Calculated properties

We ran DFT (PBEsol) on YInSi2O7 in C2 and found that its static dielectric constant is 9.2.
When LaWF₆ in Fm-3m is calculated with SevenNet-0 (machine-learned potential), the lowest optical phonon at the zone centre (negative if imaginary) is 51.20 cm⁻¹.
When NaMgSb in F-43m is calculated with DFT (PBEsol), the formation energy is -0.44 eV/atom.
We ran r2SCAN meta-GGA on CsLiZnSe₂ in I-4m2 and found that its density is 4.641 g/cm³, its mean distance to the nearest neighbour is 2.770 Å, its lattice constant a is 4.205 Å, its lattice constant c is 14.70 Å and its mean distance from the Se site to its 4 nearest neighbours is 2.526 Å.